Calculated properties

ordered Ga0.25Al0.75P (P-43m, No. 215), substitutional rhodium on the aluminum site, chemically ordered alloy by r2SCAN meta-GGA (remark: this charge state isn't settled) -> Bader charge on Rh for defect charge state q = 0 0.06 e